Computed values

Crystal & Symmetry & Case & Method & Result \\
\hline
SrMgMo$_3$O$_8$ & P6$_3$mc & - & r²SCAN+U & calculated minimum direct band gap 1.56 eV \\
LiCuSe & F-43m & - & r²SCAN & shear modulus G 34 GPa; E-modulus 87 GPa \\
ZnNiO$_2$ & P4/mmm & temperature: 300, grain: 20 & Boltzmann equation in r²SCAN+U & mean phonon Γ/ω at 300 K (r2SCAN+U BTE) 3.20 %; off-diagonal share of the phonon thermal conductivity at 300 K in an r2SCAN+U BTE calculation 1.84 % \\
BeSn(PO4)2 & C2 & - & r²SCAN & shear modulus G 62 GPa; E-modulus 150 GPa \\